PBEsol ΔSCF on r2SCAN+rVV10 geometries gives a surface O atom (bonded to Si, and to Mg of the adsorbate; accepting an H bond from O; 0.4 Å below the adsorbate-free surface's top heavy atom) beside the adsorbed product of the step O-H* + MgCp2 → O-Mg(C5H5)* + CpH on α-cristobalite SiO₂ (101) with silanol number α_OH = 4.9 nm⁻² (single silanols) (coverage 0.61 × 10¹⁴ cm⁻²) (remark: its lab check passed, but had no case like this; the product may have lower forms) an O 1s core ionization energy (relative to the vacuum level of the surface with no adsorbate, calibrated using one experimental peak) of 536.23 eV and an O 1s relative binding energy (substrate line set to zero) of -1.71 eV.